First-principles data

r2SCAN on HSE06 geometries gives Sc on Al's site next to interstitial H in wurtzite AlN (P63mc) (charge 0, spin 1/2, about Cs symmetry, nucleus: Al with 4 N at 1.87 to 1.89 Å, 3.98 Å from the atom with the most spin) (remark: this charge is never the stable one) a quadrupole coupling constant CQ(²⁷Al) of 1.44 MHz and a Voronoi spin population of the atom of 0.011 electrons. PBEsol on HSE06 geometries predicts that Tc_Al in α-alumina (charge 0, spin 1, about C1 symmetry, nucleus: Al with 6 O at 1.85 to 1.98 Å, 3.51 Å from the atom with the most spin) has a quadrupole coupling constant CQ(²⁷Al) of 1.75 MHz and a Voronoi spin population of the atom of 0.005 electrons.